DFT results

Calculations on the Sn-N pair (Sn(Si)–N(Si)) in diamond cubic elemental silicon (Fd3̄m) (charge 0, spin 1/2, about C3v symmetry, nucleus: Si with 4 Si at 2.35 to 2.36 Å, 6.0 Å from the atom with the most spin, mean of 3 alike) with HSE06 (remark: the isotropic part lacks core polarization) yield a principal ²⁹Si hyperfine value (smallest in size) of -17.6 MHz, a principal ²⁹Si hyperfine value (middle in size) of -18.2 MHz and a principal ²⁹Si hyperfine value (largest in size) of -22.6 MHz.
Calculations on the Co interstitial (Coᵢ) in 4H-carborundum (4H polytype, charge 0, spin 1/2, about Cs symmetry, nucleus: Si with 4 C at 1.87 to 1.99 Å and 1 Co at 2.22 Å, 2.22 Å from the atom with the most spin, mean of 2 alike) with HSE06 (remark: this charge is never the stable one; the isotropic part lacks core polarization) yield a principal ²⁹Si hyperfine value (smallest in size) of -4.20 MHz, a principal ²⁹Si hyperfine value (middle in size) of 8.74 MHz and a principal ²⁹Si hyperfine value (largest in size) of 9.36 MHz.
Calculations on a Tc-on-Si substitution (Tc(Si)) in α-quartz silicon(IV) oxide (P3₂21) (charge +2, spin 1/2, about C2 symmetry, nucleus: Si with 4 O at 1.58 to 1.73 Å, 3.26 Å from the atom with the most spin, mean of 2 alike) with HSE06 (remark: the isotropic part lacks core polarization) yield a principal ²⁹Si hyperfine value (smallest in size) of -8.11 MHz, a principal ²⁹Si hyperfine value (middle in size) of -8.16 MHz and a principal ²⁹Si hyperfine value (largest in size) of -12.4 MHz.
Calculations on interstitial O next to interstitial O in β-Si3N4 (P63/m) (charge -1, spin 1/2, about C1 symmetry, nucleus: Si with 1 O at 1.59 Å and 3 N at 1.69 to 1.71 Å, 1.71 Å from the atom with the most spin) with HSE06 (remark: the isotropic part lacks core polarization) yield a principal ²⁹Si hyperfine value (smallest in size) of 18.9 MHz, a principal ²⁹Si hyperfine value (middle in size) of 23.8 MHz and a principal ²⁹Si hyperfine value (largest in size) of 25.5 MHz.